Calculated properties

hybrid DFT (HSE06) predicts that SnInCu$_{2}$Ag$_{2}$ (I4mm, No. 107) (remark: without LO-TO splitting) has a highest zone-center phonon of 164 cm-1.
hybrid DFT (HSE06) gives Ta2VPt (P4/mmm) a calculated band gap of 0.00 eV.